r2SCAN predicts that an O atom (bonded to 3 In and 1 Zn at 1.96 to 2.30 Å) in low-density amorphous structure of InGaZnO4 at 5.53 grams per cubic centimetre (defect-free, melt-quenched sample 2) (remark: such values missed their lab check; a learned potential made the glass) has a C_Q(¹⁷O) of -1.70 MHz and an asymmetry parameter of the nuclear quadrupole interaction of 0.28.